Computed values

HSE06 run on Mg3In2GaAs3Se3 (space group P3m1, no. 156) finished: theoretical band gap = 0.41 eV
r2SCAN run on NiAlSi (space group F-43m, no. 216) finished: contrast of the reflectance between polarisations at 633 nm = 0 points, mean ε2 of the transitions between bands from 800 to 2500 nm = 6.8, mean absorption of a small sphere in water from 700 to 1350 nm = 4.8 μm² per μm³, mean absorption of a small sphere in water from 400 to 700 nm = 20.0 μm² per μm³
r2SCAN+rVV10 run on W4Al3B4 (space group Immm, no. 71) finished: bulk modulus = 261 GPa
r2SCAN run on AlS (space group P2/m) finished: shear modulus = 13 GPa, Young's modulus = 35 GPa
r2SCAN run on Mg19Zn8N18 (space group I4/mmm, no. 139) finished: volume = 16.0 Å³ per atom
r2SCANh run on CaTaNbO6 (space group P3, no. 143) finished: theoretical band gap = 5.36 eV
r2SCAN+U run on CoFe2TcO6 (space group R3, no. 146) finished: largest atomic moment = 3.88 μB, magnetisation = 0.45 T, lead of parallel spins over the best other order = -205 meV per magnetic atom
r2SCAN+rVV10 run on RaCu2SnTe4 (space group P3121, no. 152) finished: net moment = 0.00 μB per atom
r2SCAN run on LaTmSc2O6 (space group Pmc21) finished: electronic permittivity by r2SCAN = 4.48
r2SCAN run on NiS (space group P42/mmc), no spin finished: density = 4.82 g/cm³, cohesive energy = 4.23 eV/atom, states at Fermi level = 0.095 per eV per atom [experimental value: NiS (millerite, R3m): density = 5.374 g/cm³ (from unit cell), cohesive energy = 4.12 eV per atom]
HSE06+D3 run on SnTe3O8 (space group Ia-3, no. 206) finished: theoretical least direct gap = 4.93 eV, density = 6.21 g/cm³, energy above competing phases = -8 meV/atom [experimental value: density = 6.02 g/cm³ (cubic, experimental density)]
HSE06 run on Sr3LaBi3 (space group R3c, no. 161) finished: theoretical band gap = 0.69 eV
AMSET (on r2SCAN's bands) run on CaSnWO6 (space group P312, no. 149), wavelength: 193, thickness: 2000, diameter: 80, bias: 5, gap: HSE06, bands: semilocal finished: mobility of electrons in the photodiode = 16.9 cm²/(V s), mobility of holes in the photodiode = 1.3 cm²/(V s)
r2SCAN+rVV10 run on MgCdZnAs2 (space group P3m1) finished: theoretical band gap = 0.59 eV
r2SCAN+rVV10 run on (105)-oriented Ta2W3Si10 surface (space group I4/mmm, no. 139) finished: work function = 5.12 eV
r2SCANh run on indium disilicate (In2Si2O7) (space group Pnma, no. 62) finished: theoretical band gap = 3.98 eV